formula	space group	system	functional	remark	result
Rh(CH<sub>3</sub>NC(CH<sub>3</sub>)NCH<sub>2</sub>)(CO)<sub>2</sub>* → Rh(CO)<sub>2</sub>* + CH<sub>3</sub>NC(CH<sub>3</sub>)NCH<sub>2</sub>* on Rh(111)	-	-	rev-vdW-DF2	-	Rh-N distance in the transition state (breaking bond) 3.46 Å; magnitude of the transition state's imaginary frequency (rigid slab) 39 cm-1; net Bader charge on the adsorbate in the transition state -0.56 e; zero-point correction to the forward barrier 0.02 eV
a-InGaZnO (In:Ga:Zn = 1:1:4)	-	O atom (bonded to 4 Zn at 1.93 to 2.04 Å), quenched structure 2, no defects	r2SCAN with semicore states	such values missed their lab check; a learned potential made the glass	quadrupole coupling C_Q of ¹⁷O 1.73 MHz
C	Fd-3m	(111)[-1-12] shear loading, all other σ<sub>ij</sub> = 0	PBEsol	-	true shear stress (at 21% shear strain) 110.3 GPa; true shear stress (at 24.5% shear strain) 125.6 GPa; true shear stress (at 28% shear strain) 134.0 GPa
the first transition state in the aqueous cleavage of the Si-O bond of Si(OH)-O at a corner of the cage Si4O6, whose other corners bear H (a cluster model of SiO2) by OH⁻	-	3 further explicit waters, etchant at 1 mol/L, associative path; at this point: Si-O forms and 2 H transfers	ωB97M-V/SMD//B3LYP-D4	-	Si-O Wiberg bond order (bond to the leaving group) 0.60; intrinsic atomic orbital charge on the central Si 1.87 e; intrinsic atomic orbital charge on the leaving O -1.02 e; Si-O Wiberg bond order (forming bond) 0.25
amorphous oxide of Ga and Zn in the atomic ratio 1:1	-	O atom (bonded to 1 Ga and 2 Zn; 3.68 Å from the defect) at an O vacancy (charge +2; the missing O was bonded to 1 Ga and 2 Zn; nearest metals Ga at 1.8 Å, Zn at 2.1 Å, Zn at 2.2 Å, Ga at 3.2 Å and Zn at 3.5 Å)	HSE06 on r2SCAN geometries	such values missed their lab check; a learned potential made the glass	quadrupole coupling C_Q of ¹⁷O 4.44 MHz
non-crystalline Al<sub>2</sub>O<sub>3</sub> layer over a non-crystalline InGaZnO<sub>4</sub> underlayer	-	added F atom (bonded to 2 Al at 1.83 to 1.98 Å with an angle of 134°; 0.1 Å into the amorphous Al2O3 from the interface) at an O vacancy with added 2 F (charge 0; 0.5 Å into the amorphous Al2O3 from the interface) in a stack	r2SCAN ΔSCF on HSE06 geometries	atoms' shifts narrowly missed their lab check; one small model of the interface; includes a wider rearrangement of the stack; atoms move off their sites	core-level F 1s binding energy (from the valence band maximum of amorphous InGaZnO4, calibrated to one measured line) 684.04 eV
reaction Co(CO)3(NO)(g) + 3 SiH3Cl(g) → CoSi2(s) + SiHCl3(g) + 3 CO(g) + 4 H2(g) + NO(g)	-	-	ωB97M(2) with measured sublimation enthalpies and rev-vdW-DF2's formation energy of the solid	the same calculation in ωB97M-V missed its lab check	reaction enthalpy at 298 K 2.34 eV
polar orthorhombic Hf<sub>0.5</sub>Zr<sub>0.5</sub>O<sub>2</sub> (space group Pca2_1) with 12.5% of the cations replaced by Y and 12.5% by Ta	-	σ = 0, single SQS configuration, Hf<sub>12</sub>Zr<sub>12</sub>Y<sub>4</sub>Ta<sub>4</sub>O<sub>64</sub>	PBEsol	-	mean static permittivity (at fixed strain) 25.4; static permittivity along the long axis a (at fixed strain) 22.2; static permittivity along b (at fixed strain) 28.3; static permittivity along the polar axis c (at fixed strain) 25.8
alpha-quartz SiO2	P3221	Ge on Si's site next to P on Si's site, charge 0, spin 1/2, about C1 symmetry, nucleus: Si with 4 O at 1.60 to 1.62 Å, 3.19 Å from the atom with the most spin	HSE06	this charge is never the stable one; the isotropic part lacks core polarization	principal ²⁹Si hyperfine value (smallest in size) -29.8 MHz; principal ²⁹Si hyperfine value (middle in size) -29.8 MHz; principal ²⁹Si hyperfine value (largest in size) -35.1 MHz
dissociation step [Ag(NH<sub>3</sub>)(H<sub>2</sub>O)]⁺ = [Ag(NH<sub>3</sub>)(OH)] + H⁺ (aqueous)	-	-	r2SCAN-D4/SMD//B3LYP-D4 with 12 explicit outer waters	the same calculation in ωB97M-V/SMD missed its lab check; the method's mean absolute error on like measurements is 2.6 log units	pKa at 25 °C 5.0
shorted thin-film capacitor of wurtzite-structured AlN(0001) with Si-terminated NiSi<sub>2</sub>(001) as top and bottom electrodes	-	8 cation planes thick, fluorite-type NiSi2 strained to fit the film, abrupt single-domain model, at the interface that the polarization points toward	r2SCAN+rVV10	not checked against measurements; an electrode reconstructed	areal density of contacts from the film's Al to the electrode's Si 12.0 per nm²; shortest length of contacts from the film's Al to the electrode's Si 2.50 Å; mean length of contacts from the film's Al to the electrode's Si 2.57 Å
the reaction CH3CH2OH* → CH3CH2O* + H* on Ru(0001) precovered with 1.9 (Cp) per nm²	-	1.59 nm² cell	harmonic transition-state theory on RPBE//rev-vdW-DF2	the reactant is unbound in this method, so this means little	log10 of the forward rate constant in s⁻¹ (200 °C) 9.1; log10 of the forward rate constant in s⁻¹ (300 °C) 9.8; log10 of the forward rate constant in s⁻¹ (400 °C) 10.3